BaAl2Si2 (space group Cmcm), holes; r²SCAN + SOC (remark: The undoped crystal's own electrons and holes change the coefficient by 10 μV/K or more up to 10²¹ per cm³ at 300 K, up to 10²¹ at 600 K and up to 10²¹ at 900 K, and the second set's often at heavier doping and lower temperature too. Those values, of which some even have their sign reversed, hang on the overlap, and on giving electrons and holes the same relaxation time. r2SCAN can close a real gap); peak relaxation-time-normalized power factor at 300 K: 0.26 ×10¹⁰ W/(m K² s); peak relaxation-time-normalized power factor at 600 K: 0.84 ×10¹⁰ W/(m K² s); peak relaxation-time-normalized power factor at 900 K: 1.6 ×10¹⁰ W/(m K² s)
TiCu2P (space group I41/amd); r2SCAN meta-GGA; lowest-energy plasmon: 18.88 eV; hyperbolic spectral bandwidth Δ(ħω): 0.00 eV
F-43m GaN(111)A on F-43m SiC(111)B, fit 3; HSE06 hybrid DFT (remark: not checked against measurements); valence band step from SiC to GaN: -0.18 eV; vs experimental value: the interface of SiC with GaN: valence band offset 1.02 eV (in size, on 6H-SiC, type-II)
ZnGa2Te3S (space group P1); r²SCAN+rVV10; one-dimensional r.m.s. amplitude of vibration of zinc atoms at 0 K: 0.050 Å; one-dimensional r.m.s. amplitude of vibration of gallium atoms at 0 K: 0.045 Å; one-dimensional r.m.s. amplitude of vibration of tellurium atoms at 0 K: 0.040 Å; one-dimensional r.m.s. amplitude of vibration of sulfur atoms at 0 K: 0.053 Å
Ba2CeNpO6 (space group Fm-3m); HSE06 hybrid DFT; calculated band gap: 2.38 eV
zirconium(III) chloride (ZrCl3) (space group P6_3/mcm); r²SCAN+rVV10 (remark: in its own antiferromagnetic order); magnetic moment: 0.00 μB per atom
Sc6GeS4 (space group Cmcm); r2SCAN meta-GGA; elastic tensor component C44: 28.8 GPa
h-barium metatitanate, chlorine atom occupying an oxygen lattice site, Wyckoff site 6h, x = 0.52, y = 0.04, z = 0.25, growth conditions giving the lowest defect formation energy; r²SCAN with HSE06 band edges (remark: further charges may be stable; The perfect crystal gains by a distortion that a defect or a carrier set off in another calculation, so it is probably unstable at 0 K, and these numbers are for the undistorted form); defect formation energy at the valence band maximum (q = +1): -1.68 eV
Mn2Pd7Au2 (space group Imm2); r²SCAN + SOC; Mn orbital moment for magnetization along the b axis: 0.020 μ_B; m_L(Mn) with spins along the a direction: 0.017 μ_B
potassium triniobate (KNb3O8) (space group Cmcm), chlorine atom occupying an oxygen lattice site, 8f site at (0, 0.43, 0.56); r²SCAN with HSE06 band edges (remark: further charges may be stable); (+/0) charge transition level above the VBM: 3.62 eV; (+/0) charge transition level below the CBM: 0.51 eV
CrMnRuSi (space group I-4m2); r2SCAN meta-GGA; magnetic moment: 0.20 μB per atom
Tl2IrBr2Cl4 (space group C2/m); r²SCAN+rVV10; size of the spin moment per iridium atom with spin-orbit interaction included: 0.03 μ_B; total spin moment M_spin with spin–orbit coupling (SOC): 0.06 μB per formula unit